Simulation summary

PBEsol run on B2 RhAl [Pm-3m, cubic], (110) facet, 12.7 Å slab (remark: doubtful: it includes the strain energy of another functional's geometry) finished: surface energy = 2.19 J/m2
HSE06 run on SiC [P3m1, trigonal], (11-20) facet, 9.3 Å slab (remark: doubtful: the step to a band edge, which was taken from another method's bands, may not hold here) finished: work function = 4.84 eV [observed: SiC (4H, P63mc): work function 4.5 eV]